First-principles data

* GeGa2O4 (Ama2), (010) biaxial strain, ε = -2%: HSE06 hybrid DFT theoretical band gap E_g 4.69 eV
* VTiSi (I4/mmm): HSE06 hybrid DFT theoretical band gap E_g 0.00 eV
* MgZn3S3Se (R3m): LDA (VWN) theoretical band gap E_g 1.48 eV
* Ta2O5 (Pmmn), (001) biaxial strain, ε = -1%: r2SCAN meta-GGA theoretical band gap E_g 3.03 eV [observed: unstrained Ta2O5 (phase not stated): band gap = 4.2 eV (300 K)]
* Ag2AuIn (F-43m): WC theoretical band gap E_g 0.00 eV
* PbCd4Se5 (Imm2), +5.4% [100]/[010] shear strain: DD-RSH-CAM+SOC theoretical band gap E_g 2.13 eV
* L12 NbIr3, at 2 GPa: r2SCAN meta-GGA theoretical band gap E_g 0.00 eV
* Ba3HfZr2O9 (P-3m1), +3.38% [0001]/[11-20] shear strain: DFT (PBEsol) theoretical band gap E_g 3.16 eV
* Cs2KCo3Se6 (C2/m), (100) biaxial strain, ε = +2.4%: HSE06 hybrid DFT theoretical band gap E_g 1.37 eV
* In4GaPAs4 (R3m), +1.5% biaxial strain in the (0001) plane: EV93 theoretical band gap E_g 0.25 eV
* CdZnPb2As4 (I-4), fixed MgZnPb2As4 cell: HISS theoretical band gap E_g 0.00 eV
* MgCd3S2Se2 (Fmm2): HSE06 hybrid DFT theoretical band gap E_g 2.22 eV